DFT results

compound; space group; system; method; remark; result; measured
cesium bismuth fluoride Cs₂BiF₆; Fm3̄m; (1 1 1) facet, film thickness 16.1 Å; DFT (PBEsol); doubtful: the average over energy may be far from the value at the Fermi level itself, and can even change the other way; density of states N(E) averaged over approximately EF ± 0.2 eV 0.542 states/eV per atom; -
ordered Hf₁.₅Ti₀.₅Pd; P4mm; -; SG4; doubtful: it includes the strain energy of another functional's geometry; E_f -0.49 eV/atom; -
Pd-Au compound Pd₈Au; I4/mmm; -; r2SCAN meta-GGA; -; cell volume per atom 15.2 Å3/atom; -
cadmium gallium hafnium oxide CdGa₂HfO₆; P3̄m1; -; r2SCAN meta-GGA; -; calculated minimum direct band gap 1.717 eV; -
CuGaSn; R-3m; (10-11) surface, 11.0 Å film; HSE06 hybrid DFT; -; work function 4.34 eV; -
Ti-Rh-Cu compound TiRhCu₂; I4/mmm; (1 0 0) facet, film thickness 7.1 Å; DFT (PBEsol); -; density of states N(E) averaged over approximately EF ± 0.2 eV 0.658 states/eV per atom; -
Ca2AlGeAs; P21/m; -; SevenNet-0 (machine-learned potential); without LO-TO splitting; highest phonon wavenumber at q = 0 (without LO–TO splitting) 284 cm^-1; -
silver cadmium gallium telluride AgCdGaTe₃; Cm; -; r²SCAN+D3(BJ); -; cell volume per atom 31.7 Å3/atom; -
Mg₄SbAsN; Cmcm; -; r²SCAN+D4; doubtful: it includes the strain energy of another functional's geometry; ΔE_mix vs. I4/mmm Mg₄Sb₂N and I4/mmm Mg₄As₂N 19.60 meV per atom; -
Nb-Au compound NbAu₂; P6/mmm; Ti(Nb), 1/9 substitution; DFT (PBEsol); -; density of states N(E) averaged over approximately EF ± 0.4 eV 0.353 states/eV per atom; -
La-Sc-Zn compound LaSc₅Zn₄; P4/mmm; (1 0 1) facet, film thickness 6.5 Å; vdW-DF3-opt2; doubtful: it includes the strain energy of another functional's geometry; surface energy γ 1.49 J m-2; -
Ir-Zn-Ga compound Ir₂ZnGa; Fm3̄m; neutral Va(Ir), supercell size: 32 atoms; HSE12s; -; density of states N(E) averaged over approximately EF ± 0.4 eV 0.249 states/eV per atom; -
Sc-Zr-Zn compound Sc₄ZrZn; P4/mmm; (1 1 0) facet, film thickness 9.1 Å; PET-MAD-S 1.6 (machine-learned potential); -; surface energy γ 1.28 J m-2; -
Sn3Si13; Cm; -; HISS; -; "calculated largest gap near EF 0.658 eV; calculated E_LUMO − E_HOMO 0.658 eV"; -
In₄N₂PAs; P1; O(N) (site 1 of 2), 1/8 substitution; DFT (PBEsol); -; density of states N(E) averaged over approximately EF ± 0.4 eV 0.140 states/eV per atom; -
barium gold indium oxide Ba₂AuInO₄; P4/mmm; Tl(In), 1/4 substitution; mBEEF; doubtful: it includes the strain energy of another functional's geometry; ΔE_sub 2.96 eV; -
Fe; P6/mmm; (101̄0) facet, film thickness 4.5 Å; DFT-LDA; doubtful: it includes the strain energy of another functional's geometry; surface energy γ 3.84 J m-2; Fe (Im-3m): mean surface energy 2.1 J/m² (generally measured just below the melting point)
strontium indium nitride Sr₄In₂N; I4₁/amd; Hf(Sr) (13-fold site), 1/16 substitution; r2SCAN meta-GGA; -; density of states N(E) averaged over approximately EF ± 0.4 eV 0.322 states/eV per atom; -
magnesium tin oxide MgSn₃O₄; -; neutral Va(Sn) (site 1 of 2) in a sheet, 32-atom cell, μi = μi(pure element); r2SCAN meta-GGA; -; formation enthalpy 2.95 eV; -
Y2Sc5AlN8; C2/m; O substituting for N (next to 4 Sc and 2 Y), 1 in 16; DFT (PBEsol); -; ΔE_sub -3.25 eV; -
ruthenium selenide RuSe₂; C2/m; 2D form, 3L; r²SCAN+rVV10; -; conduction band minimum below the vacuum level 4.46 eV; -
hafnium zinc silicide Hf₂ZnSi; P2₁/m; (0 1 0) facet, film thickness 9.2 Å; HSE06 hybrid DFT; -; calculated energy gap 0.00 eV; -
platinum palladium germanide PtPdGe₄; R3̄m; Au(Pt), 1/4 substitution; vdW-DF-cx; -; density of states N(E) averaged over approximately EF ± 0.4 eV 0.460 states/eV per atom; -
TiNbZnSn; Pmmm; neutral Nb vacancy, 32-atom cell; r2SCAN meta-GGA; -; density of states N(E) averaged over approximately EF ± 0.4 eV 0.513 states/eV per atom; -